Q: What does GGA-PBEsol give for Al2 Fe9 Ge1 (P3̄m1)?
A: The density of states within about 0.4 eV of the Fermi energy is 0.697 states/eV per atom, the spin polarization P close to the Fermi level is -32.55 % and the largest atomic spin magnetic moment is 2.300 Bohr magnetons.

Q: What does r2SCAN+D3(BJ) give for As2 Sb2 Te3 (Pm) (at 6 GPa) (remark: doubtful: the k-mesh, or the interpolation on it, may be too coarse)?
A: The density of states within about 0.4 eV of the Fermi energy is 0.193 states/eV per atom.

Q: What does r²SCAN give for In4 Pb1 Pd6 Sn1 (C2/m)?
A: The density of states within about 0.4 eV of the Fermi energy is 0.298 states/eV per atom.

Task: estimate the r2SCAN+SOC result for Hf2 Ir6 Sc3 Zr1 (Cmmm).
Answer: density of states within about 0.4 eV of the Fermi energy 0.501 states/eV per atom